compound & case & theory & remark & result \\
\hline
*HCOOH → *CHOH + *O on C$_{6}$H$_{6}$*-precovered Mo(110), 1.7 C$_{6}$H$_{6}$* nm⁻² & lateral cell area: 1.75 nm² & harmonic transition-state theory on RPBE//rev-vdW-DF2 & the barrier may be too high, as the path starts above the reactants' lowest state & decadic logarithm of the forward rate coefficient in s⁻¹ at 200 °C 9.9; decadic logarithm of the forward rate coefficient in s⁻¹ at 300 °C 10.6; decadic logarithm of the forward rate coefficient in s⁻¹ at 400 °C 11.0; log10 of the backward rate constant in site⁻¹ s⁻¹ at 300 °C and unit coverages -0.1 \\
reaction Ru(Me-amd)(CO)2* → Ru(Me-amd)(CO)* + CO* on Al/Ru-terminated RuAl(110) & Me-amd: N,N'-dimethylacetamidinate & harmonic transition-state theory on RPBE//rev-vdW-DF2 & an earlier saddle may be higher & decadic logarithm of the forward rate coefficient in s⁻¹ at 200 °C 6.6; decadic logarithm of the forward rate coefficient in s⁻¹ at 300 °C 7.5; decadic logarithm of the forward rate coefficient in s⁻¹ at 400 °C 8.2; log10 of the backward rate constant in site⁻¹ s⁻¹ at 300 °C and unit coverages 5.7 \\
the reaction Ir(hfac)* → Ir(CF3C(O)CC(CF3)O)* + H* on Ir(100) & hfac: hexafluoroacetylacetonate & harmonic transition-state theory on rev-vdW-DF2 & this method missed its lab check on barriers & decadic logarithm of the forward rate coefficient in s⁻¹ at 200 °C 6.3; decadic logarithm of the forward rate coefficient in s⁻¹ at 300 °C 7.6; decadic logarithm of the forward rate coefficient in s⁻¹ at 400 °C 8.6; log10 of the backward rate constant in site⁻¹ s⁻¹ at 300 °C and unit coverages 2.9 \\
dissociation of adsorbed NH into adsorbed H and N on Al-terminated Ni$_{2}$Al$_{3}$(10-11) & - & harmonic transition-state theory on rev-vdW-DF2 & this method missed its lab check on barriers & decadic logarithm of the forward rate coefficient in s⁻¹ at 200 °C -0.1; decadic logarithm of the forward rate coefficient in s⁻¹ at 300 °C 2.3; decadic logarithm of the forward rate coefficient in s⁻¹ at 400 °C 3.9; log10 of the backward rate constant in site⁻¹ s⁻¹ at 300 °C and unit coverages -2.8 \\
the reaction Al(N(CH3)2)Br2* → Al(N(CH3)2)Br* + Br* on Al-terminated D023-ZrAl3(110) & - & harmonic transition-state theory on optB88-vdW//rev-vdW-DF2 & the same calculation in rev-vdW-DF2 missed its lab check on barriers & decadic logarithm of the forward rate coefficient in s⁻¹ at 200 °C 11.7; decadic logarithm of the forward rate coefficient in s⁻¹ at 300 °C 11.9; decadic logarithm of the forward rate coefficient in s⁻¹ at 400 °C 12.0; log10 of the backward rate constant in site⁻¹ s⁻¹ at 300 °C and unit coverages 10.9; log10 of the reactive sticking probability at 300 °C 0.0 \\
reaction Al(N(CH3)2)2(Me-amd)* → Al(N(CH3)2)2* + Me-amd* on Al/Cu-terminated θ-CuAl2(101) & Me-amd: N,N'-dimethylacetamidinate & harmonic transition-state theory on r2SCAN+rVV10//rev-vdW-DF2 & the same calculation in rev-vdW-DF2 missed its lab check on barriers; the surface itself rearranges & decadic logarithm of the forward rate coefficient in s⁻¹ at 200 °C 8.0; decadic logarithm of the forward rate coefficient in s⁻¹ at 300 °C 9.2; decadic logarithm of the forward rate coefficient in s⁻¹ at 400 °C 10.0; log10 of the backward rate constant in site⁻¹ s⁻¹ at 300 °C and unit coverages 9.4; log10 of the reactive sticking probability at 300 °C 0.0 \\
Si$_{2}$Cl$_{6}$* → SiCl$_{2}$SiCl$_{3}$* + Cl* on Si-terminated C54-TiSi$_{2}$(111) with 8.8 Br/nm² preadsorbed & lateral cell area: 1.36 nm² & harmonic transition-state theory on RPBE//rev-vdW-DF2 & the surface itself rearranges; the layer rearranges into a lower form than its reference; the layer has a lower arrangement that the search missed; the barrier may be too high, as the path starts above the reactants' lowest state; counts from the reactant's rearranged layer; the top may be too high, as its layer is in a higher form than the reactant's; the search may have missed a lower arrangement of the layer; may include a further rebuilding of the surface; the layer is metastable; the barrier may be too low, as DFT didn't follow the whole path; may be too fast, as any rise to the separated fragments isn't counted; the reactant is unbound in this method, so this means little & decadic logarithm of the forward rate coefficient in s⁻¹ at 200 °C -27.8; decadic logarithm of the forward rate coefficient in s⁻¹ at 300 °C -20.7; decadic logarithm of the forward rate coefficient in s⁻¹ at 400 °C -15.7 \\
SiH$_{4}$_ads + I_ads → SiH$_{3}$_ads + HI_ads on the Si termination of hexagonal MoSi$_{2}$(10-11) & - & harmonic transition-state theory on optB88-vdW//rev-vdW-DF2 & the same calculation in rev-vdW-DF2 missed its lab check on barriers; the surface itself rearranges; only an estimate, as no saddle converged & log10 of the forward rate coefficient in s⁻¹ per surface site at 200 °C, for unit coverages of the reactants -4.5; log10 of the forward rate coefficient in s⁻¹ per surface site at 300 °C, for unit coverages of the reactants -1.8; log10 of the forward rate coefficient in s⁻¹ per surface site at 400 °C, for unit coverages of the reactants 0.1; log10 of the backward rate constant in site⁻¹ s⁻¹ at 300 °C and unit coverages 5.9 \\
NH$_{2}$(a) → NH(a) + H(a) on Ti$_{5}$Si$_{3}$(0001)-Si/Ti & - & harmonic transition-state theory on r2SCAN+rVV10//rev-vdW-DF2 & the same calculation in rev-vdW-DF2 missed its lab check on barriers; run without spin, with rev-vdW-DF2's change with spin added; the program warned about an electronic state & decadic logarithm of the forward rate coefficient in s⁻¹ at 200 °C 9.7; decadic logarithm of the forward rate coefficient in s⁻¹ at 300 °C 10.3; decadic logarithm of the forward rate coefficient in s⁻¹ at 400 °C 10.7; log10 of the backward rate constant in site⁻¹ s⁻¹ at 300 °C and unit coverages -7.2 \\
reaction Al(iPr-amd)Cl2* → AlCl2* + iPr-amd* on Al/Cu-terminated η2-CuAl(001) (axes b < c < a) & iPr-amd: N,N'-diisopropylacetamidinate & harmonic transition-state theory on r2SCAN+rVV10//rev-vdW-DF2 & the same calculation in rev-vdW-DF2 missed its lab check on barriers & decadic logarithm of the forward rate coefficient in s⁻¹ at 200 °C 9.3; decadic logarithm of the forward rate coefficient in s⁻¹ at 300 °C 9.8; decadic logarithm of the forward rate coefficient in s⁻¹ at 400 °C 10.2; log10 of the backward rate constant in site⁻¹ s⁻¹ at 300 °C and unit coverages 9.4; log10 of the reactive sticking probability at 300 °C 0.0 \\
reaction AlI$_{3}$* → AlI$_{2}$* + I* on Al/Ni-terminated NiAl(110) precovered with 3.0 (EtCp) per nm² & lateral cell area: 1.64 nm² & harmonic transition-state theory on rev-vdW-DF2 & this method missed its lab check on clean surfaces' barriers; an adsorbed state may be short-lived; it may split as it lands; the saddle has no imaginary mode on a rigid slab; may be too fast, as any rise to the separated fragments isn't counted & decadic logarithm of the forward rate coefficient in s⁻¹ at 200 °C -0.3; decadic logarithm of the forward rate coefficient in s⁻¹ at 300 °C 1.9; decadic logarithm of the forward rate coefficient in s⁻¹ at 400 °C 3.5 \\
surface reaction SiH$_{3}$Cl* → SiH$_{2}$Cl* + H* on silicon-terminated CoSi$_{2}$(111) precovered with 3.4 acac/nm² & 1.49 nm² cell, acac: acetylacetonate & harmonic transition-state theory on rev-vdW-DF2 & this method missed its lab check on clean surfaces' barriers; the layer has a lower arrangement that the search missed; a lower path, on which other bonds change too, may exist; a lower path may have been missed; DFT didn't follow the whole path & decadic logarithm of the forward rate coefficient in s⁻¹ at 200 °C -1.1; decadic logarithm of the forward rate coefficient in s⁻¹ at 300 °C 1.0; decadic logarithm of the forward rate coefficient in s⁻¹ at 400 °C 2.5; log10 of the reactive sticking coefficient at 300 °C, neglecting site blocking by the layer -12.2 \\
conversion of adsorbed Ru(acac)2(CO)$_{2}$ into adsorbed Ru(CH$_{3}$C(O)CHC(CH$_{2}$)O)(acac)(CO)$_{2}$ plus adsorbed H on Ru(0001) covered beforehand with 23.9 B per nm² & 1.59 nm² cell, acac: acetylacetonate & harmonic transition-state theory on rev-vdW-DF2 & this method missed its lab check on clean surfaces' barriers; the surface itself rearranges; the search may have missed a lower arrangement of the layer; may be too fast, as any rise to the separated fragments isn't counted & decadic logarithm of the forward rate coefficient in s⁻¹ at 200 °C 0.4; decadic logarithm of the forward rate coefficient in s⁻¹ at 300 °C 2.5; decadic logarithm of the forward rate coefficient in s⁻¹ at 400 °C 3.9; log10 of the reactive sticking probability at 300 °C -2.1 \\
the reaction Hf(N(CH3)2)3(Cp)* → Hf(cyclo[CCHCHCHCH])(N(CH3)2)3* + H* on Hf/N-terminated HfN(100) & - & harmonic transition-state theory on RPBE//rev-vdW-DF2 & the reactant is unbound in this method, so this means little & decadic logarithm of the forward rate coefficient in s⁻¹ at 200 °C 8.7; decadic logarithm of the forward rate coefficient in s⁻¹ at 300 °C 9.5; decadic logarithm of the forward rate coefficient in s⁻¹ at 400 °C 10.1 \\
SiH$_{2}$Cl$_{2}$* → SiH$_{2}$Cl* + Cl* elementary reaction on Si-terminated TaSi$_{2}$ ((10-12) facet) with an Cl precoverage of 9.2 per nm² & lateral cell area: 1.53 nm² & harmonic transition-state theory on r2SCAN+rVV10//rev-vdW-DF2 & the same calculation in rev-vdW-DF2 missed its lab check on clean surfaces' barriers; the surface itself rearranges; the layer rearranges into a lower form than its reference; it may split as it lands; the layer has a lower arrangement that the search missed; counts from the reactant's rearranged layer; the top may be too high, as its layer is in a higher form than the reactant's; may include a further rebuilding of the surface; the layer is metastable; only an estimate, as no saddle converged & decadic logarithm of the forward rate coefficient in s⁻¹ at 200 °C -20.9; decadic logarithm of the forward rate coefficient in s⁻¹ at 300 °C -15.5; decadic logarithm of the forward rate coefficient in s⁻¹ at 400 °C -11.7 \\
reaction Al(N(CH$_{3}$)$_{2}$)3* → Al(N(CH$_{3}$)$_{2}$)2* + N(CH$_{3}$)$_{2}$* on Al/Sc-terminated Al$_{3}$Sc(111) precovered with 5.4 I per nm² & lateral cell area: 2.03 nm² & harmonic transition-state theory on rev-vdW-DF2 & this method missed its lab check on clean surfaces' barriers; the surface itself rearranges; may be too fast, as any rise to the separated fragments isn't counted & decadic logarithm of the forward rate coefficient in s⁻¹ at 200 °C 4.2; decadic logarithm of the forward rate coefficient in s⁻¹ at 300 °C 6.1; decadic logarithm of the forward rate coefficient in s⁻¹ at 400 °C 7.4 \\
the reaction hfac* + CH3OH* → Hhfac* + CH3O* on Rh(100) & Hhfac: hexafluoroacetylacetone (enol), hfac: hexafluoroacetylacetonate & harmonic transition-state theory on RPBE//rev-vdW-DF2 & a lower minimum lies just before the saddle & log10 of the forward rate coefficient in s⁻¹ per surface site at 200 °C, for unit coverages of the reactants 9.4; log10 of the forward rate coefficient in s⁻¹ per surface site at 300 °C, for unit coverages of the reactants 9.7; log10 of the forward rate coefficient in s⁻¹ per surface site at 400 °C, for unit coverages of the reactants 9.9 \\
surface reaction SiCl$_{4}$_ad → SiCl$_{3}$_ad + Cl_ad on Si-terminated WSi$_{2}$(112) (tetragonal phase) in the presence of 6.4 coadsorbed Br per nm² & lateral cell area: 1.24 nm² & harmonic transition-state theory on optB88-vdW//rev-vdW-DF2 & the same calculation in rev-vdW-DF2 missed its lab check on clean surfaces' barriers; the surface itself rearranges; the layer rearranges into a lower form than its reference; the layer has a lower arrangement that the search missed; counts from the reactant's rearranged layer; the top may be too high, as its layer is in a higher form than the reactant's; may be too fast, as any rise to the separated fragments isn't counted & decadic logarithm of the forward rate coefficient in s⁻¹ at 200 °C -7.5; decadic logarithm of the forward rate coefficient in s⁻¹ at 300 °C -4.2; decadic logarithm of the forward rate coefficient in s⁻¹ at 400 °C -1.8 \\
the reaction MoO2Br2* → MoOBr2* + O* on Si-terminated Mo3Si(110) precovered with 3.7 N(CH3)2 per nm² & 1.35 nm² cell & harmonic transition-state theory on r2SCAN+rVV10//rev-vdW-DF2 & the same calculation in rev-vdW-DF2 missed its lab check on clean surfaces' barriers; the layer rearranges into a higher form than its reference, and a lower one may exist; the search may have missed a lower arrangement of the layer; may be too fast, as any rise to the separated fragments isn't counted & decadic logarithm of the forward rate coefficient in s⁻¹ at 200 °C 6.3; decadic logarithm of the forward rate coefficient in s⁻¹ at 300 °C 7.5; decadic logarithm of the forward rate coefficient in s⁻¹ at 400 °C 8.3; log10 of the reactive sticking coefficient at 300 °C, neglecting site blocking by the layer 0.0 \\
CH$_{3}$C(O)CHCCH_ad → CH$_{2}$C(O)CHCCH_ad + H_ad on the (010) facet of ScSi terminated by both Sc and Si (axis lengths c < a < b) & - & harmonic transition-state theory on r2SCAN+rVV10//rev-vdW-DF2 & the same calculation in rev-vdW-DF2 missed its lab check on barriers & decadic logarithm of the forward rate coefficient in s⁻¹ at 200 °C 1.9; decadic logarithm of the forward rate coefficient in s⁻¹ at 300 °C 3.7; decadic logarithm of the forward rate coefficient in s⁻¹ at 400 °C 5.0; log10 of the backward rate constant in site⁻¹ s⁻¹ at 300 °C and unit coverages 4.6 \\
reaction SiH3N(CH3)2* → N(CH3)2* + SiH3* on Si-terminated IrSi(011) (axes b < a < c) precovered with 7.6 Si per nm² & lateral cell area: 1.57 nm² & harmonic transition-state theory on optB88-vdW//rev-vdW-DF2 & the same calculation in rev-vdW-DF2 missed its lab check on clean surfaces' barriers; may be too fast, as any rise to the separated fragments isn't counted & decadic logarithm of the forward rate coefficient in s⁻¹ at 200 °C 8.7; decadic logarithm of the forward rate coefficient in s⁻¹ at 300 °C 9.3; decadic logarithm of the forward rate coefficient in s⁻¹ at 400 °C 9.8; log10 of the reactive sticking probability at 300 °C -0.4 \\
F elimination from adsorbed AlCl3F to adsorbed AlCl3 on Al-terminated Al3Ta(110) already carrying 8.6 F/nm² & cell cross-section 1.4 nm^2 & harmonic transition-state theory on rev-vdW-DF2 & this method missed its lab check on clean surfaces' barriers; the surface itself rearranges; an adsorbed state may be short-lived; only an estimate, as no saddle converged; may be too fast, as any rise to the separated fragments isn't counted & decadic logarithm of the forward rate coefficient in s⁻¹ at 200 °C -5.7; decadic logarithm of the forward rate coefficient in s⁻¹ at 300 °C -2.4; decadic logarithm of the forward rate coefficient in s⁻¹ at 400 °C -0.1 \\
the reaction TaCp(CO)3* → TaCp(CO)2* + CO* on N-terminated ε-TaN(10-11) & - & harmonic transition-state theory on rev-vdW-DF2 & this method missed its lab check on barriers; the saddle has no imaginary mode on a rigid slab; an earlier saddle may be higher & decadic logarithm of the forward rate coefficient in s⁻¹ at 200 °C 10.4; decadic logarithm of the forward rate coefficient in s⁻¹ at 300 °C 10.9; decadic logarithm of the forward rate coefficient in s⁻¹ at 400 °C 11.3 \\